DFT results

| compound | space group | functional | density of states within about 0.4 eV of the Fermi level [states/eV per atom] | largest spin moment on one atom [μB] |
|---|---|---|---|---|
| Fe$_3$Rh$_4$Si | I4/mmm | HISS | 0.197 | 3.827 |